Crystal	Case	Method	Remark	Result
hydroxylated monoclinic HfO2(-111) surface with 2.3 terminal and 2.3 bridging OH groups per nm²	reaction O-H* + HfCl4 → O-HfCl3* + HCl at a full inhibitor layer of (dimethylamino)trimethylsilane (bound by SiMe3(NMe2) + H* → SiC3H9* + C2H7N; 3.1 per nm²), cell footprint 1.31 nm²	HSE06-D3(BJ)//r²SCAN+rVV10	not checked against measurements; other bonds change too	reaction energy (from the separated reactants to the separated products) 0.31 eV
TiN(111) with F adsorbed at full coverage in the would-be N positions of the next layer	reaction F* + HfCp(NMe2)3 → NMe2* + Hf(C5H5)F(NMe2)2 (HfCp(NMe2)3 = (cyclopentadienyl)tris(dimethylamido)hafnium), cell footprint 0.93 nm²	optB88-vdW//r²SCAN+rVV10	not checked against measurements	reaction energy (from the separated reactants to the adsorbed products) -0.37 eV; reaction energy (from the separated reactants to the separated products) 0.53 eV; desorption energy of the gaseous product 0.90 eV